Simulation summary

- beta-Ga₂O₃ (space group C2/m), hafnium at the gallium position (HfGa), charge +1, on the Ga site with 6 O at 1.94 to 2.07 Å, atom: Ga with 6 O at 1.92 to 2.13 Å, 3.1 Å from the defect: r2SCAN ground-state partial charge on gallium from Bader analysis 2.00 e, Bader charge difference Δq of Ga (defective minus pristine crystal) 0.00 e
- GaN, fluorine at the nitrogen position (FN), charge +2, atom: Ga with 3 N at 1.88 to 1.89 Å and 1 F at 2.20 Å, 2.2 Å from the defect: r2SCAN ground-state partial charge on gallium from Bader analysis 1.62 e, Bader charge difference Δq of Ga (defective minus pristine crystal) 0.01 e
- amorphous InGaZnO₄ with a surface OH density of 6.9 nm⁻², surface Ga atom (bonded to 5 O; 4.4 Å below the adsorbate-free surface's top heavy atom) beside intact adsorbed TiCl4, at a coverage of 0.86/nm²: r²SCAN on r²SCAN+rVV10 geometries (remark: one small patch, and a learned potential made the glass; the surface is metastable, as it has a lower form; a bond of the surface opens) initial-state Bader charge of Ga (no core hole) 1.92 e, net Bader charge of the core-ionized gallium atom, core-hole charge included 2.30 e